First-principles data

compound & symmetry & method & net magnetic moment μ [μB per atom] \\
\hline
Al5Co2MnPtIr & Pm & LDA & 0.07 \\